Simulation summary

α-Al2O3 (surface orientation (0001), no adsorbates), ordered monolayer of the thiol C8H18S (R-SH → RS* + H*, R = octyl, H* on a surface anion), 3.41 molecules per nm², 2 per cell by BEEF-vdW on rev-vdW-DF2 geometries (remark: not checked against measurements) => reaction energy per molecule relative to the uncoated surface and gas-phase molecules (negative = favorable) -1.73 eV
clean monoclinic HfO2(001), ordered monolayer of the alcohol C8H18O (R-OH → RO* + H*, R = octyl, H* on a surface anion), 3.79 molecules per nm², 1 per cell by BEEF-vdW on rev-vdW-DF2 geometries (remark: not checked against measurements) => reaction energy per molecule relative to the uncoated surface and gas-phase molecules (negative = favorable) -1.98 eV
bare Cu(100) substrate, ordered monolayer of the carboxylic acid C9H18O2 (R-COOH → RCOO* + ½ H2, R = octyl), 4.51 molecules per nm², 2 per cell by BEEF-vdW on rev-vdW-DF2 geometries (remark: not checked against measurements) => reaction energy per molecule relative to the uncoated surface and gas-phase molecules (negative = favorable) -1.14 eV, φ (uncoated substrate) 4.73 eV
bare W(110) substrate, ordered monolayer of the phosphonic acid C2H7O3P (R-PO(OH)2 → RPO3H* + ½ H2, R = ethyl), 3.54 molecules per nm², 1 per cell by r2SCAN+rVV10 on rev-vdW-DF2 geometries (remark: not checked against measurements) => reaction energy per molecule relative to the uncoated surface and gas-phase molecules (negative = favorable) -3.03 eV, φ (uncoated substrate) 5.01 eV
clean monoclinic WO3(001), ordered monolayer of the sulfonic acid C12H26O3S (R-SO3H → RSO3* + H*, R = dodecyl, H* on a surface anion), 1.84 molecules per nm², 1 per cell by BEEF-vdW on rev-vdW-DF2 geometries (remark: not checked against measurements; protons moved, so the layer isn't quite the equation's product) => reaction energy per molecule relative to the uncoated surface and gas-phase molecules (negative = favorable) -1.57 eV